Formula, Symmetry, Case, Functional, Remark, Result
IrPdZnSn, "I-4m2, tetragonal", "(100) surface plane, 12.4 Å thin film", DFT (PBEsol), -, surface formation energy 1.33 J m⁻²
Mg2Mo3O8, P63mc, "Hf substituting for Mg (6-fold site), 1 in 4", DFT (PBEsol), doubtful: a label or description may not fit the structure that was computed, N(E) within ~0.4 eV of EF 0.197 states/eV per atom